Calculated properties

formula & symmetry & system & functional & lowest ω$_{opt}$(Γ) (< 0 if imaginary) [cm-1] \\
\hline
WSTe & - & sheet, -1% biaxial strain in its plane & PET-MAD-S 1.6+D3(BJ) (machine-learned potential) & 151.8 \\
Ni$_2$FeMnP$_2$ & Pmn2$_1$, orthorhombic & - & PET-OMat-S (machine-learned potential) & 102.7 \\
hcp Hf & - & - & MACE-MPA-0 (machine-learned potential) & 58.38 \\
SrAu2 & P6/mmm & - & PBE+D3(BJ) & 51.58 \\